DFT results

With rev-vdW-DF2, we obtain for In₂PCl (P-6m2, #187) a lattice constant a of 4.182 Å, a lattice constant c of 17.84 Å, a density of 3.640 g/cm³, a mean distance to the nearest neighbour of 2.666 Å, a shortest distance from In to its first shell of neighbours of 2.487 Å and a longest distance from In to its first shell of neighbours of 2.846 Å.
Calculations on ScInN2 (R-3m) (+3% uniaxial strain along [0001]) with PBE yield a lattice constant a of 3.255 Å, a lattice constant c of 32.74 Å, a density of 6.227 g/cm³, a mean distance to the nearest neighbour of 2.308 Å, a shortest distance from In to its first shell of neighbours of 2.354 Å and a longest distance from In to its first shell of neighbours of 2.359 Å.
With PBEsol, we obtain for ordered Mg₀.₆Zn₀.₄O (R-3m, #166) (uniaxially strained by -2% along [1-100]) a lattice constant a of 2.956 Å, a lattice constant c of 36.78 Å, a density of 5.011 g/cm³, a mean distance to the nearest neighbour of 2.084 Å, a shortest distance from O to its first shell of neighbours of 2.073 Å and a longest distance from O to its first shell of neighbours of 2.146 Å.
Calculations on ordered In₀.₈Al₀.₂P (Cm, #8) (uniaxially strained by -2.25% along [010]) with PBEsol yield a lattice constant a of 13.61 Å, a lattice constant b of 4.006 Å, a lattice constant c of 10.07 Å, a density of 4.428 g/cm³, a mean distance to the nearest neighbour of 2.464 Å and a shortest distance from P to its first shell of neighbours of 2.369 Å.